According to DFT (r2SCAN), Pt substituting for Ga in indium gallium zinc oxide (P2/m) (cation-ordered structure, total magnetic moment 1 μB for q = +2 and 0 μB for q = +1) (remark: one charge would lose its carrier to a band) has a mass-weighted displacement ΔQ between the charge states (+2/+1) of 2.71 amu^½ Å and a largest displacement of an atom between the charge states (+2/+1) of 0.12 Å. At the detailed balance with unit sticking on rev-vdW-DF2 level, CH3 adsorbed on the Al/Ir-terminated IrAl(110) surface (remark: this method missed its lab check on binding energies) shows a log10 of the desorption rate constant in s⁻¹ (200 °C) of -4.9, a log10 of the desorption rate constant in s⁻¹ (300 °C) of -1.4 and a log10 of the desorption rate constant in s⁻¹ (400 °C) of 1.1. At the transition-state theory on rev-vdW-DF2//r²SCAN+rVV10 level, the reaction Ru(EtCp)2 → Ru(EtCp)* + EtCp* (Ru(EtCp)2 = bis(ethylcyclopentadienyl)ruthenium) at a full inhibitor layer of hexanethiol (bound by HexSH → C6H13S* + ½ H2; 6.1 per nm²), less one molecule per cell, on bare copper(111) (1.48 nm² surface unit cell, gas-phase pressure of 10 Pa) (remark: not checked against measurements; from a constrained structure, not a true saddle; the inhibitors move aside, over an unknown barrier; with estimated vibrations) shows a log10 of the rate constant of the reaction from the adsorbed state in s⁻¹ (250 °C) of -47.2. At the PBEsol on rescaled r²SCAN geometries level, an isolated 2.95 nm thick (110) slab of ruthenium monoaluminide (Pm-3m) (14 atomic layers thick, top surface covered by an ordered hydrogen overlayer at 7.9 atoms nm⁻², T = 300 K, current ∥ [1-10]) (remark: not checked against measurements; a slightly lower magnetic state may exist) shows a ballistic conductance per width of 32.4 G₀/nm, a ballistic conductance per cross-sectional area of 0.851 ×10¹⁵ S/m², a ratio to the bulk's ballistic conductance per area of 0.621 and a ratio to the bulk's conductivity (at the same constant relaxation time) of 0.526. According to DFT-PBEsol, La-doped wurtzite AlN with La on 8.33% of cation sites ((0001) film, +2% biaxial strain, one Al44La4N48 SQS) (remark: not checked against measurements) has a static permittivity perpendicular to c (at fixed strain) of 10.42 and a static permittivity along c (at fixed strain) of 12.69. According to PBEsol on r²SCAN+rVV10 geometries, a free-standing (010) slab of polar orthorhombic (Pca21) Hf0.5Zr0.5O2 with 6 cation layers (P ∥ c, alt. Hf/Zr planes, O swapped for NH on both sides, 1 per side per 27 Å²) (remark: not checked against measurements; sensitive to the arrangement of H) has a magnitude of the difference between its faces' vacuum levels of 0.03 eV. At the transition-state theory on PBEsol with r²SCAN+rVV10's prefactor level, a lone Cu adatom at a square-microfaceted A step on Al(111) (remark: the same calculation in r2SCAN+rVV10 missed its lab check on barriers; the prefactor is assumed, and may be tenfold off; only a scale, as the barrier is under 3 kT) shows a rate per path of descending the step by exchange (25 °C) of 2.4e+12 s⁻¹, a rate per path of descending the step by exchange (100 °C) of 2.4e+12 s⁻¹, a rate per path of descending the step by exchange (250 °C) of 2.5e+12 s⁻¹ and a rate per path of descending the step by exchange (400 °C) of 2.5e+12 s⁻¹. At the HSE06 on r²SCAN geometries level, an In atom (bonded to 5 O; 3.97 Å from the defect) at interstitial H (charge -1; as a hydroxyl; nearest metals Zn at 2.3 Å, Zn at 2.4 Å, Ga at 2.5 Å, Ga at 2.6 Å and In at 2.6 Å) in amorphous In-Ga-Zn oxide (In:Ga:Zn = 3:1:1) (remark: such values missed their lab check, which had only other elements; a learned potential made the glass; it may ionize in a larger cell; metals trap two of the electrons, and in HSE06 such forms are almost never as stable as charge +1) shows a quadrupole coupling C_Q of ¹¹⁵In of -110 MHz. At the r²SCAN+rVV10 level, a 5-atom Mg cluster on monolayer WSe2 (unreacted with the surface) (remark: this method missed its lab check) shows an energy of the heaped or upright form less the flat-lying form of 0.22 eV. According to ωB97M-V//ωB97X-D3(BJ), the O⁻ + AsCl⁺ ion-pair channel of gas-phase AsOCl under electron impact (remark: not checked against measurements) has a thermochemical threshold energy at 0 K of 12.52 eV. According to DFT (r2SCAN), the complex formed by Ti substituting for Al and H at an interstitial site in 2H-aluminium nitride (charge 0, Cs symmetry, local vibrational mode: the 2nd highest of 3) has a share of the mode's kinetic energy (on the defect's H) of 0.96 and an angle of the motion from the c axis (for the defect's H) of 89 degrees. According to HSE06 (partly with r²SCAN force constants) + T-matrix and Boltzmann transport, C substituting for O in rutile stannic oxide (P42/mnm) (q = +4, C relaxed off-site to a vacancy–interstitial-like geometry, no electron–phonon scattering, defect density 1e20 cm⁻³, isotropic average) (remark: the same calculation in r2SCAN missed its lab check on dopants that give free carriers; the defect's scattering is probably a little low; rough, as a distortion around the defect is nearly unstable) has a lattice thermal conductivity at 300 K (free paths limited by boundaries to 20 nm) of 7.59 W/(m K), a lattice thermal conductivity at 300 K (free paths limited by boundaries to 100 nm) of 10.6 W/(m K) and a lattice thermal conductivity at 300 K (free paths limited by boundaries to 1000 nm) of 14.0 W/(m K). According to rev-vdW-DF2 + harmonic transition-state theory, outward diffusion of H at the Rh(111) surface (the most weakly bound atom of an adsorbed layer of 10.6 H atoms/nm² (6 per cell), with the others left on the surface, from its most stable site up to 2.15 Å deep to that on the surface, no tunneling) (remark: not checked against measurements) has a log10 of the rate constant in s⁻¹ (200 °C) of 10.8, a log10 of the rate constant in s⁻¹ (300 °C) of 11.2 and a log10 of the rate constant in s⁻¹ (400 °C) of 11.4. At the harmonic transition-state theory on r²SCAN+rVV10//rev-vdW-DF2 level, Si2H6* → 2 SiH3* on Si-terminated CoSi2(111) (remark: the same calculation in rev-vdW-DF2 missed its lab check on barriers) shows a log10 of the backward rate constant in s⁻¹ (300 °C, per site at unit coverages) of -9.3 and a log10 of the reaction probability per collision from the gas (300 °C) of -7.1. According to PBEsol + Boltzmann transport with a constant mean free path, Pt11 Zr9 (I4/m) (r2SCAN-relaxed structure) (remark: not checked against measurements) has a transverse orbital magnetoresistance Δρ/ρ (averaged over three axes, with field times mean free path at 100 T nm) of 3.7 %, a transverse orbital magnetoresistance Δρ/ρ (averaged over three axes, with field times mean free path at 1000 T nm) of 84 %, a longitudinal orbital magnetoresistance Δρ/ρ (averaged over three axes, with field times mean free path at 100 T nm) of 1.8 % and a longitudinal orbital magnetoresistance Δρ/ρ (averaged over three axes, with field times mean free path at 1000 T nm) of 30 %. At the ωB97M-V/SMD//B3LYP-D4 with no outer waters level, [Fe(C2H7NO)(H2O)4]2+ in water (octahedral, quintet, ligand bound by 1 alcohol OH and 1 amine N, protonated at coordinated alcohol O; ligand, in any protonation state: ethanolamine) shows an intrinsic atomic orbital charge on Fe of 1.42 e, an intrinsic atomic orbital charge on the ethanolamine ligand of 0.21 e, a mean intrinsic atomic orbital charge per water ligand of 0.09 e, an intrinsic atomic orbital charge on the most positive H of 0.437 e and a spin population on Fe of 3.79. At the RPBE//rev-vdW-DF2 level, the reaction Ru(CH2CHCHCH2)(PhEt)* → Ru(CH2CHCHCH2)* + PhEt* on Ru(0001) precovered with 3.8 NH per nm² (1.59 nm² cell, PhEt: ethylbenzene) (remark: the reactant is unbound in this method, so this means little; the top lies below the separated reactants or products) shows an activation barrier from the adsorbed reactant of -0.05 eV. According to rev-vdW-DF2, Ir(CH2CHCCH2) on the (211) surface of iridium has a net Bader charge on the adsorbate of -0.25 e, a work function change on adsorption (one adsorbate per 1.09 nm²) of -0.61 eV and a highest harmonic wavenumber of the adsorbate of 3083 cm-1. According to r²SCAN+rVV10//rev-vdW-DF2, the surface reaction CH3CH(CH3)NH2_ads → CH3CH(CH3)NH_ads + H_ads on NiAl(110), Al/Ni termination (remark: not checked against measurements) has a reaction energy (each species adsorbed separately) of 0.02 eV. At the HSE06 ΔSCF on r²SCAN geometries level, a Ga atom (neighbours O at 1.79, 1.89 and 1.90 Å; H at 1.62 Å; nearest metal Zn at 3.10 Å; 1.62 Å from the defect) at an O vacancy holding two H (charge 0; as two H on metals; the missing O was bonded to 1 Ga and 3 Zn; nearest metals Ga at 1.9 Å, Zn at 2.0 Å, Zn at 2.0 Å, Zn at 2.3 Å and Ga at 3.4 Å) in non-crystalline In–Ga–Zn oxide with [In]:[Ga]:[Zn] = 1:3:6 (remark: not checked against measurements; a learned potential made the glass) shows a core-level Ga 2p binding-energy shift (relative to its element's mean in the defect-free film) of 0.14 eV. According to HSE06 on r²SCAN+rVV10 geometries, layered hexagonal (held flat) AlN with Gd on 33.3% of the cation sites (clamped to the wurtzite phase's (0001) plane at 0% biaxial strain, one quasi-random Al32Gd16N48 cell) (remark: not checked against measurements) has an energy relative to the wurtzite film of 369.9 meV per formula unit. At the DFT (r2SCAN) level, interstitial Cu in alpha-quartz SiO2 (P3221) (net spin 1 μB at charge 0 and 0 μB at charge -1, in a metastable form at charge 0) (remark: one charge is never the lowest (negative U); such values missed their lab check) shows a relaxation energy (charge 0, from the geometry of charge -1) of 1.05 eV, a Huang Rhys factor (charge 0, from the geometry of charge -1) of 35, an effective phonon energy (charge 0, along the 0/-1 configuration coordinate) of 22 meV, a relaxation energy (charge -1, from the geometry of charge 0) of 1.13 eV, a Huang Rhys factor (charge -1, from the geometry of charge 0) of 43 and an effective phonon energy (charge -1, along the 0/-1 configuration coordinate) of 20 meV. According to DFT (r2SCAN), C on O's site next to C on O's site in β-Ga2O3 (C2/m) (charge -2, at a 3-fold site of O, Ci but nearly C2h symmetry, local vibrational mode: the 2nd highest of 3, shared by the defect's C and C) (remark: its lab check passed, but had no case like this; may lie within the host's longitudinal optical band) has a harmonic wavenumber of 858 cm-1 and a harmonic wavenumber (¹³C in place of ¹²C at both of the defect's C) of 827 cm-1. According to RPBE//rev-vdW-DF2, SiCl2N(C(CH3)(NCH3))(CH3)* → Me-amd* + SiCl2* on Si-terminated RhSi(011) (MnP-type, b < a < c) (Me-amd: N,N'-dimethylacetamidinate) (remark: not checked against measurements) has a reaction energy (each species adsorbed separately) of -0.38 eV.